DFT results

Within PBE+D3(BJ), ZrPtS4 [P2/m, #10] (-1.5% uniaxial strain along [010]) is found to have an electron band mass of 0.44 m₀.
Ti2SiGe [P2/m, #10] (+3% biaxial strain in the (001) plane) was studied in PET-OMAD-S (machine-learned potential), where its lowest optical phonon frequency at Γ (imaginary shown as negative) equals 86.80 cm⁻¹.
Within mBJ, CsAgPb2I6 [P4/mmm, #123] (remark: doubtful) is found to have an electron band mass of 0.32 m₀.
Y3InN4 [Cmmm, #65] was studied in GLLB-SC, where its calculated VBM–CBM gap equals 2.57 eV.
Au2AsPO8 [C2] (+1.5% biaxial strain in the (001) plane) was studied in DFT-PBE, where its lattice parameter a equals 7.997 Å, its lattice parameter b equals 6.352 Å, its lattice constant c equals 7.733 Å, its calculated density equals 5.368 g/cm3, its mean distance to the closest neighbouring atom equals 1.707 Å and its shortest bond length from As to its first coordination sphere equals 1.733 Å.
Within DFT-PBEsol, SnSi3 [R3m] (+1.5% biaxial strain in the (0001) plane) is found to have a lattice strain perpendicular to the (0001) planes of -0.720 %.
Within PBE+D3(BJ), SnMgO2 [P4mm] (at 6 GPa) is found to have a V/N of 14.5 Å³/atom.
Within LDA (VWN), MnCo [P-6m2, #187] (-1.5% uniaxial strain along [0001]) is found to have a density of states N(E) averaged over approximately E_F ± 0.2 eV of 1.270 states/eV per atom and an average Fermi velocity of 3.217 10⁵ m/s.
K2TaNbO6 [Pm, #6] was studied in DFT-PBEsol, where its minimum nearest-neighbour distance for Nb equals 1.886 Å.
Within PET-OMAD-S (machine-learned potential), Nb3Ag [P2/m, #10] is found to have a V/N of 17.3 Å³/atom.
Cd4Se3Te [P3m1, #156] (+3% uniaxial strain along [0001]) was studied in DFT-r2SCAN, where its lattice parameter a equals 4.375 Å, its lattice constant c equals 14.84 Å, its calculated density equals 5.496 g/cm3, its mean distance to the closest neighbouring atom equals 2.696 Å, its shortest bond length from Se to its first coordination sphere equals 2.676 Å and its longest Se–X distance (X = first-shell neighbor) equals 2.688 Å.
MgCdGeSiO6 [R3, #146] (+3% biaxial strain in the (0001) plane) was studied in DFT-r2SCAN, where its electron band mass equals 0.30 m₀.
Zr6MnTe2 [P-62m, #189] was studied in DFT (LDA), where its net magnetization equals 0.16 μ_B/atom.
Within PBE+U, KVRe2O8 [P-3m1, #164] is found to have a V/N of 18.1 Å³/atom.
LaNi2Ge2 [I4/mmm, #139] was studied in DFT-PBEsol, where its ρ_0λ along c equals 9.502 10⁻¹⁶ Ω m².
An isolated sheet of Bi6SSe4Te4 was studied in LAK (remark: doubtful), where its electron affinity equals 4.59 eV.